## ZrSe2/WSeTe bilayer
r2SCAN+rVV10 with HSE06 band edges results
remark: unreliable, as it has next to no gap; this method failed a lab check: barrier for holes
hole barrier from the lower sheet into the upper: 0.957 eV